With r²SCAN+rVV10, with independent particles, we obtain for Na3TiSe3 (C2/m) (gap: own, wavelength: 193, period: 100, width: 30, height: 150) a film RI at 193 nm of 1.88 and a k (film, λ = 193 nm) of 1.27.

Calculations on SrScSi4N7 (P63mc) (gap: G0W0, wavelength: 193, period: 100, width: 30, height: 150) with r²SCAN with the gap of G₀W₀@r²SCAN, with independent particles yield a film RI at 193 nm of 2.61 and a k (film, λ = 193 nm) of 0.58.

Calculations on VMo2O6 (P42/mnm) (gap: HSE06, wavelength: 193, period: 100, width: 30, height: 250) with r²SCAN+U, with independent particles yield a film RI at 193 nm of 2.13 and a k (film, λ = 193 nm) of 1.26.

Calculations on Ta8Fe (I4/mmm) (gap: HSE06, wavelength: 193, period: 100, width: 30, height: 150) with r²SCAN, with independent particles yield a film RI at 193 nm of 1.65 and a k (film, λ = 193 nm) of 3.15.

With r²SCAN+U, with independent particles, we obtain for Cu5Mn7O16 (C2/m) (gap: HSE06, wavelength: 193, period: 100, width: 30, height: 150) a film RI at 193 nm of 1.75 and a k (film, λ = 193 nm) of 0.97.

Calculations on pilsenite (Bi4Te3) (R-3m) (gap: HSE06, wavelength: 193, period: 100, width: 30, height: 150) with r²SCAN, with independent particles yield a film RI at 193 nm of 1.39 and a k (film, λ = 193 nm) of 1.25.

Calculations on Y8Sc7Ga (P-6m2) (gap: HSE06, wavelength: 193, period: 100, width: 30, height: 150) with r²SCAN, with independent particles yield a film RI at 193 nm of 1.04 and a k (film, λ = 193 nm) of 1.60.

With r²SCAN with the gap of G₀W₀@r²SCAN, with independent particles, we obtain for Zn2SiS4 (I-4) (gap: G0W0, wavelength: 193, period: 100, width: 30, height: 150) a film RI at 193 nm of 3.25 and a k (film, λ = 193 nm) of 1.35.

Calculations on Bi4Te2S (R-3m) (gap: HSE06, wavelength: 193, period: 100, width: 30, height: 150) with r²SCAN, with independent particles yield a film RI at 193 nm of 0.87 and a k (film, λ = 193 nm) of 1.37.

Calculations on Sc4CoZn3 (Im-3m) (gap: HSE06, wavelength: 193, period: 100, width: 30, height: 150) with r²SCAN, with independent particles yield a film RI at 193 nm of 1.78 and a k (film, λ = 193 nm) of 2.28.

With r²SCAN with the gap of HSE06, with independent particles, we obtain for Al6Ge5 (R-3c) (gap: HSE06, wavelength: 193, period: 100, width: 30, height: 300) a film RI at 193 nm of 0.62 and a k (film, λ = 193 nm) of 2.55.

With r²SCAN with the gap of HSE06, with independent particles, we obtain for 3C-silicon carbide (gap: HSE06, wavelength: 193, period: 100, width: 30, height: 300) a film RI at 193 nm of 3.73 and a k (film, λ = 193 nm) of 0.51.

Calculations on Ba2UN3 (C2/c) (gap: HSE06, wavelength: 193, period: 100, width: 30, height: 150) with r²SCAN, with independent particles yield a film RI at 193 nm of 2.15 and a k (film, λ = 193 nm) of 1.23.

With r²SCAN+U with the gap of HSE06, with independent particles, we obtain for stoiberite (Cu5V2O10) (gap: HSE06, wavelength: 193, period: 100, width: 30, height: 75) a film RI at 193 nm of 2.21 and a k (film, λ = 193 nm) of 1.03.

Calculations on Na2FeF5 (C2/c) (gap: G0W0, wavelength: 193, period: 100, width: 30, height: 150) with r²SCAN+U with the gap of VASP's G₀W₀@r²SCAN, with independent particles yield a film RI at 193 nm of 1.54 and a k (film, λ = 193 nm) of 0.00.

With PBEsol, with independent particles, we obtain for LaIrIn2 (Cmcm) (gap: HSE06, wavelength: 193, period: 100, width: 30, height: 150) a film RI at 193 nm of 1.34 and a k (film, λ = 193 nm) of 2.10.

Calculations on Ca3FeRhO6 (R-3c) (gap: G0W0, wavelength: 193, period: 100, width: 30, height: 150) with r²SCAN with the gap of VASP's G₀W₀@r²SCAN, with independent particles yield a film RI at 193 nm of 2.88 and a k (film, λ = 193 nm) of 0.98.

With PBEsol, with independent particles, we obtain for Zr3Zn3O (Fd-3m) (gap: HSE06, wavelength: 193, period: 100, width: 30, height: 150) a film RI at 193 nm of 1.07 and a k (film, λ = 193 nm) of 2.38.

With r²SCAN with the gap of HSE06, with independent particles, we obtain for stannite CuZn2GaSe4 (I-42m) (gap: HSE06, wavelength: 193, period: 100, width: 30, height: 250) a film RI at 193 nm of 2.93 and a k (film, λ = 193 nm) of 1.59.

With r²SCAN, with independent particles, we obtain for GdCrO3 (Pnma) (gap: own, wavelength: 193, period: 100, width: 30, height: 150) a film RI at 193 nm of 2.21 and a k (film, λ = 193 nm) of 1.01.

Calculations on SrBi2O4 (C2/m) (gap: own, wavelength: 193, period: 100, width: 30, height: 150) with r²SCAN+rVV10, with independent particles yield a film RI at 193 nm of 2.01 and a k (film, λ = 193 nm) of 1.21.